{"formula": "TiZr2HfS6O2", "sg": "C2, monoclinic", "xc": "r2SCAN", "remark": "doubtful", "electron effective mass m* [m_e]": 3.19}
{"formula": "In", "sg": "P63/mmc, hexagonal", "case": "(10-10)-oriented surface, thickness t = 11.4 Å", "xc": "PBEsol", "mean distance to the closest neighbouring atom [Å]": 3.245, "vertical distance between the film's topmost and bottommost nuclei [Å]": 10.32, "minimum distance between any two atoms [Å]": 3.225}
{"formula": "zinc-blende Si0.5Ge0.5", "case": "boron atom occupying a silicon lattice site (B_Si), 1-in-16 replacement", "xc": "PBEsol", "remark": "doubtful", "substitution energy [eV]": 0.76}
{"formula": "Ga2CaP2", "sg": "P63/mmc, hexagonal", "case": "(11-20)-oriented surface, thickness t = 3.9 Å", "xc": "PBE", "EA [eV]": 3.15}
{"formula": "HfN", "sg": "P63/mmc, hexagonal", "xc": "r2SCAN", "remark": "doubtful: it includes the strain energy of another functional's geometry", "formation energy from the elements [eV/atom]": -1.96, "measured": "HfN (cubic, Fm-3m): formation enthalpy -373.6 kJ/mol (298 K)"}
{"formula": "ordered Al0.75Ga0.25P", "sg": "P-43m, cubic", "xc": "MACE-MPA-0 (machine-learned potential)", "maximum zone-centre vibrational frequency of the computational cell [cm^-1]": 416.6, "enthalpy of mixing ΔH_mix from the F-43m end members GaP and AlP [meV atom⁻¹]": 3.274}
{"formula": "MoGeSi", "sg": "I4mm, tetragonal", "xc": "PBE", "remark": "doubtful: it includes the strain energy of another functional's geometry", "formation energy from the elements [eV/atom]": -0.28}
{"formula": "Sr2H3I", "sg": "P-3m1, trigonal", "case": "(11-20)-oriented surface, thickness t = 4.2 Å", "xc": "LDA", "IP [eV]": 4.76}